{"compound": "Ti3WSi8", "space_group": "Cm, #8", "method": "DFT-LDA", "density of states within about 0.4 eV of the Fermi level [states/eV per atom]": 0.424}